Computed values

With AM05, we obtain for a (11-20) slab of HfZr (space group P-6m2, No. 187) (7.9 Å thick) (remark: doubtful) a density of states N(E) averaged over approximately E_F ± 0.2 eV of 0.908 states/eV per atom.
With DFT-PBE, we obtain for a (110) slab of RuNiAl2 (space group P4/mmm, No. 123) (4.2 Å thick) a work function φ of 4.77 eV.
With DFT-PBEsol, we obtain for neutral V_Cu in 2H-CuGaO2 (space group P63/mmc, No. 194) (32-site supercell) a mean outward NN displacement Δr around the defect of 0.042 Å and a displacement d_max of the most displaced host atom of 0.047 Å.
Calculations on a (010) slab of WMo (space group Cmmm, No. 65) (11.1 Å thick) with rev-vdW-DF2 yield a density of states N(E) averaged over approximately E_F ± 0.2 eV of 0.796 states/eV per atom.
Calculations on the (010) surface of PtPdSi2 (space group Pmc21) (11.9 Å film) with DFT (LDA) yield an E_surf of 2.38 J m-2.
Calculations on a neutral Cl vacancy (site 3 of 3) in Mg2Cl3Br (space group P3m1) (24-atom cell) with DFT (r2SCAN) yield a total spin moment per cell of 1 μ_B and a maximum local spin moment of 0.033 μ_B.
With DFT (r2SCAN), we obtain for a (001) slab of B1 ZrN (15.9 Å thick) (remark: doubtful) a work function φ of 2.07 eV. Experiment gives ZrN (Fm-3m) a work function of 3.9 eV.
Calculations on neutral B_i in ScTaC2 (space group R-3m, No. 166) (supercell size: 28 atoms, reference: pure elements) with SevenNet-l3i5 (machine-learned potential) yield a formation energy E_f of 1.68 eV.
Calculations on C_N (site 5 of 5) in HfZr3N4 (space group P-1, No. 2) (on 1 of 16 sublattice sites) with DFT-PBEsol yield a density of states N(E) averaged over approximately E_F ± 0.4 eV of 0.310 states/eV per atom.
Calculations on FeGa (space group Pm-3m, No. 221) with DFT (LDA) yield a calculated E_gap of 0.00 eV.
Calculations on a (0001) film of TaSi2 (about 11 Å thick) with r²SCAN+SOC yield a density of states N(E) averaged over approximately E_F ± 0.2 eV of 0.666 states/eV per atom.
Calculations on the (010) surface of Sc2GaN3 (space group Immm) (6.8 Å film) with PET-OMAD-S (machine-learned potential) yield an E_surf of 1.08 J m-2.
With DFT-PBE, we obtain for Al_Sn in TaSnSe4 (space group P-3m1, No. 164) (on 1 of 4 sublattice sites) a density of states N(E) averaged over approximately E_F ± 0.4 eV of 0.386 states/eV per atom.
Calculations on Se_P in hexagonal Li3P (space group P63/mmc, No. 194) (on 1 of 6 sublattice sites) with DFT-PBE (remark: doubtful: the moment doesn't fit the electron count, so bands are partly filled on this k-mesh) yield a total spin moment per cell of 0.852 μ_B and a maximum local spin moment of 0.006 μ_B.
With DFT-PBEsol, we obtain for half-Heusler ScPtSb a cell volume per atom of 21.0 Å3/atom.
With DFT-PBEsol, we obtain for the (001) surface of TiGeSi (space group C2/c) (8.6 Å film) a mean nearest-neighbour (NN) spacing of 2.532 Å, a slab thickness d between the centres of the outermost atoms of 6.830 Å and a shortest interatomic contact of 2.447 Å.
Calculations on a sheet of Sb2S3 with DFT (LDA) yield a conduction band minimum below the vacuum level of 4.96 eV.
Calculations on Al substituting for Nb in NbC (space group F-43m) (1 in 16) with DFT-PBE yield a density of states N(E) averaged over approximately E_F ± 0.4 eV of 0.485 states/eV per atom.
Calculations on neutral V_Mg in MgSiO3 (space group R32, No. 155) (40-site supercell) with HSE06@PBE yield a calculated widest DOS gap near the Fermi level E_F of 5.189 eV, a calculated electronic gap between occupied and empty levels of 0.234 eV, a total spin moment per cell of 2 μ_B and a maximum local spin moment of 0.221 μ_B. When undoped MgSiO3 (enstatite, Pbca) is measured, the band gap is 8.8 eV (300 K, normal-incidence specular reflectance).
Calculations on neutral V_O (next to 1 Ta) in ScPb2TaO6 (space group Amm2, No. 38) (supercell size: 30 atoms, reference: pure elements) with DFT-PBE (remark: doubtful: it includes the strain energy of another functional's geometry) yield a formation energy E_f of 5.31 eV.
With DFT (r2SCAN), we obtain for Cl substituting for S (site 1 of 2) in Cu2In2S3Se (space group C2) (1 in 12) (remark: doubtful: it includes the strain energy of another functional's geometry) a substitution energy of 0.95 eV.
Calculations on neutral V_S (site 2 of 3) in Na6S5O (space group P31m, No. 157) (supercell size: 36 atoms, reference: pure elements) with DFT (LDA) (remark: doubtful: it includes the strain energy of another functional's geometry) yield a formation energy E_f of 0.83 eV.
With HSE06@PBE, we obtain for a sheet of InS (space group P63/mmc) (1 layer) an ionization potential (IP) of 6.92 eV.
Calculations on CsBrF (space group I4/mmm, No. 139) with DFT-PBEsol yield an E_f of -1.91 eV per atom.